Simulation summary

Crystal  Space group  Theory  Shortest Zn–O bond length [angstrom]  Shortest Mo–O bond length [angstrom]  Shortest Mg–O bond length [angstrom]
MgZnMoO4  Imma, #74  r2SCAN+U  1.97  1.99  2.08